monoclinic HfO2 in P21/c, Al on Hf's site, charge -1, C1 symmetry; r2SCAN; mean separation of the defect's aluminum atom from 2 neighbouring oxygen atoms: 1.891 Å; total magnetic moment (spin contribution): 0 μB